compound & symmetry & system & functional & result \\
\hline
Ti & P63/mmc & C migration by the interstitial mechanism, at the highest saddle for diffusion within the (001) plane, C next to 6 Ti & r²SCAN & lower C vibrational frequency ħω normal to the jump path in a rigid host lattice 62 meV; ħω of C (stiffer of two modes perpendicular to the path, fixed host) 80 meV \\
scandium trialuminide & #221 & carbon at an interstitial site ($\mathrm{C_{i}}$), energetically preferred site, C with 4 Al and 2 Sc neighbors & r²SCAN & energy quantum of the softest of the three localised carbon vibrations with the host held fixed 74 meV; energy quantum of the second-highest of the three localised carbon vibrations with the host held fixed 74 meV; highest C vibrational frequency ħω in the rigid-lattice approximation 74 meV \\
molybdenum & #229 & interstitial carbon diffusion, at the highest-energy saddle point for 3D diffusion, C coordinated by 4 Mo & r²SCAN & lower C vibrational frequency ħω normal to the jump path in a rigid host lattice 81 meV; ħω of C (stiffer of two modes perpendicular to the path, fixed host) 81 meV \\